PBEsol run on BaS2Sn, (010) thin film, approx. thickness 12 Å, Ca instead of the outermost Ba finished: EA = 2.66 eV
BLYP run on C4GeSn5 (11-20) surface (R3m), slab thickness = 7.5 Å finished: EA = 3.91 eV
r2SCAN run on nickel gallium sulfide (NiGa2S4), 2D sheet finished: EA = 3.84 eV
PBE0@PBE run on H4K2Pt (100) surface (I4/mmm), slab thickness = 8.5 Å finished: EA = 1.72 eV
PBE run on zinc-blende gallium bismuthide (110) surface (F-43m), slab thickness = 9.1 Å finished: EA = 3.97 eV
WC run on AgAsO2 (001) surface (C2), slab thickness = 12.6 Å finished: EA = 2.93 eV
r2SCAN run on CdMgTe2 (110) surface (I-42d), slab thickness = 11.4 Å finished: EA = 3.39 eV
r²SCAN+D3(BJ) run on Bi3SbTe6 (Cm), sheet, 2 layers (remark: doubtful) finished: EA = 4.39 eV
r²SCAN+rVV10 run on GeSb2Te4 (R3m), sheet, 2 layers (remark: doubtful) finished: EA = 5.17 eV
PBE run on CdMgSSe (11-20) surface (R3m), slab thickness = 4.2 Å finished: EA = 3.65 eV
PBE run on BRbSe3 (001) surface (P21/c), slab thickness = 5.9 Å finished: EA = 2.74 eV
HSE06 run on Ge2N2O (Imm2), (110) surface, 8.8 Å film finished: EA = 4.74 eV
PBE run on zinc-blende GeSi (110) surface, H-terminated 9.8 Å slab finished: EA = 3.12 eV
HSE06+D3(BJ) run on indium nitride (InN), (11-20) face, slab thickness = 7.1 Å finished: EA = 4.70 eV [experiment: InN (P63mc): electron affinity = 5.8 eV (approximate value)]
HSE06@PBE run on Ge3Si2Sn (100) surface (I-4m2), H-terminated 8.1 Å slab finished: EA = 3.20 eV
PBE+D4 run on As3B2Ga (110) surface (Cmc21), slab thickness = 16.1 Å finished: EA = 3.77 eV
MS2 run on AgCuF4 (P21/c), 2D sheet, 1-layer finished: EA = 7.05 eV
PBE run on Ge4Se3Te, 2D sheet finished: EA = 3.37 eV
PBE+D4 run on rhombohedral BiAlO3 (R3c), (11-20) surface, 8.0 Å film finished: EA = 3.62 eV
r2SCAN run on cesium iodide (CsI), (110) thin film, approx. thickness 10 Å, K instead of the outermost Cs finished: EA = 1.89 eV
PBE+D3(BJ) run on H2O2Zn (P-3m1), 2D sheet, N = 3 layers finished: EA = 1.51 eV
LDA run on F12MnSb2 (P-1), 2D sheet, N = 2 layers finished: EA = 6.78 eV
PBE run on Be2BrN2Y (11-20) surface (P-6m2), slab thickness = 6.3 Å (remark: doubtful: the cells may differ in a second way, such as a distortion that only some of them made, so their differences needn't come from the stated change) finished: EA = 2.62 eV
r²SCAN+D3(BJ) run on S2Se4Sn3 (P-1), 2D sheet, 1-layer finished: EA = 5.17 eV
HSE03 run on NbS2Se4TaW, 2D sheet (remark: doubtful) finished: EA = 5.30 eV
PBEsol run on calcium orthostannate (Ca2SnO4) (Pbam), (010) face, slab thickness = 14.5 Å finished: EA = 2.36 eV
PBE run on As3Ga5P2 (11-20) surface (R3m), slab thickness = 7.9 Å finished: EA = 3.92 eV
PBE+D3 run on Ga3InSe4 (Cm), 2D sheet, 1-layer (remark: doubtful) finished: EA = 4.12 eV
revTPSS run on Al4As2PSb (11-20) surface (R3m), slab thickness = 8.2 Å finished: EA = 4.25 eV
r²SCAN+D3(BJ)-ATM run on Pt3S2Se4 (C2/m), 2D sheet, N = 2 layers finished: EA = 4.62 eV
PBEsol run on AsBrZr (P3m1), 2D sheet, N = 2 layers (remark: doubtful) finished: EA = 5.11 eV
r²SCAN+rVV10 run on Br3F3Sc2, tellurium replacing bromine in a sheet, substituted fraction x = 1/12 (remark: doubtful) finished: EA = 4.44 eV